formula, symmetry, theory, result
Rb2UI2Br4, C2/m, r²SCAN+U, magnetisation 0.063 T
SrZnIO6, P312, DFT-r2SCAN, magnetisation 0.093 T; spin polarisation at Fermi level -100 %
Rb3Pa3US8, R-3m, r²SCAN+rVV10, magnetisation 0.21 T; spin polarisation at Fermi level 100 %
Bi2VSe4, C2/m, r²SCAN+rVV10, magnetisation 0.19 T
CoFeSe4, P21/c, DFT-r2SCAN, magnetisation 0.12 T; spin polarisation at Fermi level 96 %
MoMnFe, Imma, DFT-r2SCAN, magnetisation 0.34 T; spin polarisation at Fermi level -17 %
BaCuNpSe3, P21/m, r²SCAN+rVV10, magnetisation 0.29 T
ZnCr2GeO6, R3, r²SCAN+U, magnetisation 0.71 T
YCo3H2, R-3m, DFT-r2SCAN, magnetisation 0.65 T; spin polarisation at Fermi level -39 %
(NH4)3KCu2Cl8·4H2O, P-4, r²SCAN+U+rVV10, magnetisation 0.053 T
Rb3U2TiS6, C2/m, r²SCAN+rVV10, magnetisation 0.26 T; spin polarisation at Fermi level 100 %
nickel arsenic sulfide, Pca21, DFT-r2SCAN, magnetisation 0.18 T; spin polarisation at Fermi level -42 %
KEuGeS4, P21, r²SCAN+rVV10, magnetisation 0.39 T; spin polarisation at Fermi level 95 %
LiCeNp2Se4, P2/m, DFT-r2SCAN, magnetisation 0.57 T; spin polarisation at Fermi level 44 %
TiNi2Pd3, Cmmm, DFT-r2SCAN, magnetisation 0.13 T; spin polarisation at Fermi level -35 %
AgCu3Mn4O12, Im-3, r²SCAN+U, magnetisation 0.50 T; spin polarisation at Fermi level 87 %
Ba2IrN2, I4/mmm, DFT-r2SCAN, magnetisation 0.068 T; spin polarisation at Fermi level 25 %
YbRh6As4, P-6m2, DFT-r2SCAN, magnetisation 0.009 T; spin polarisation at Fermi level -31 %
Rb2IrBr2Cl4, I4/mmm, r²SCAN+rVV10, magnetisation 0.047 T; spin polarisation at Fermi level -100 %
Li2NpF8, I4/mmm, DFT-r2SCAN, magnetisation 0.087 T
Rb2NaNpO4, P2/m, DFT-r2SCAN, magnetisation 0.17 T
Ti3Mn2Rh, P4/mmm, DFT-r2SCAN, magnetisation 0.092 T; spin polarisation at Fermi level -64 %
LiBa4Y2Cu5O14, Fmm2, DFT-r2SCAN, magnetisation 0.001 T; spin polarisation at Fermi level -5 %
EuSeO3, Pnma, DFT-r2SCAN, magnetisation 1.10 T
Sr2U3S8, C2/m, r²SCAN+rVV10, magnetisation 0.19 T; spin polarisation at Fermi level 100 %
Cs3AgCd2F9, P-3m1, DFT-r2SCAN, magnetisation 0.044 T; spin polarisation at Fermi level -100 %
Hg2Cr2TaSe6, C2/m, r²SCAN+rVV10, magnetisation 0.23 T; spin polarisation at Fermi level 60 %
ScHf2Sn2, P4/mbm, DFT-r2SCAN, magnetisation 0.065 T; spin polarisation at Fermi level -6 %
La6Co13Sn, I4/mcm, DFT-r2SCAN, magnetisation 0.64 T; spin polarisation at Fermi level -31 %
CrAsTe, Pca21, DFT-r2SCAN, magnetisation 0.53 T
Cs4N2Br3, C2/c, r²SCAN+rVV10, magnetisation 0.032 T
YNbFe4, F-43m, DFT-r2SCAN, magnetisation 0.92 T; spin polarisation at Fermi level 12 %